At the r2SCAN level, the La-Rh-Pt compound La3Rh8Pt (R-3m) shows a states at Fermi level with spin-orbit coupling of 0.86 per eV per atom and a cohesive energy with spin-orbit coupling of 5.52 eV/atom.
According to r2SCAN, the Ca-Cu-Zn compound Ca4Cu3Zn (Pmm2) has a bulk modulus of 38 GPa.
According to r2SCAN, the Ba-Ag-Zn compound Ba5AgZn4 (P4/mmm) has a bulk modulus of 23 GPa.
According to r2SCAN, the Au-Zn-In compound Au8Zn3In2 (Cmmm) has a reflectance (450 nm) of 71 %, a reflectance (550 nm) of 74 %, a reflectance (633 nm) of 77 % and a reflectance (650 nm) of 79 %.
According to HSE06, Na2CuHgF6 (sodium copper mercury fluoride) (P21/c) has a theoretical least direct gap of 4.22 eV and a theoretical band gap with spin-orbit coupling of 4.14 eV.
According to r2SCAN+rVV10, Na2PaCl6 (P42/mnm) has a sizes of spin moments (with spin-orbit coupling, Pa) of 0.86 μB and a net spin moment (with spin-orbit coupling) of 0.94 μB per formula unit.
According to r2SCAN+rVV10, C16H16N2S2 (P-1) has a theoretical least direct gap of 2.84 eV.
At the r2SCAN level, Nb3GaC2 (niobium gallium carbide) (P63/mmc) shows a bulk modulus of 219 GPa.
According to HSE06, TiLiON (Pmmn) has a theoretical least direct gap of 2.23 eV and a theoretical band gap with spin-orbit coupling of 2.23 eV.
According to r2SCAN+rVV10, BiLa4Te2S (P2/m) has an elastic constant (C44) of 52.8 GPa, an elastic constant (C55) of 51.3 GPa, an elastic constant (C66) of 35.4 GPa, an elastic constant (C15) of -22.8 GPa, an elastic constant (C25) of 23.8 GPa and an elastic constant (C35) of -0.4 GPa.
At the r2SCAN+rVV10 level, C10H12O3N2 (P1) shows a mean electron mass of 3.00 m_e.
According to r2SCAN, the Ag-Au-Al compound Ag7Au3Al (P3m1) has an absorption of a small sphere in water (400 to 700 nm) of 35 μm²/μm³ and an absorption of a small sphere in water (700 to 1350 nm) of 1.8 μm²/μm³.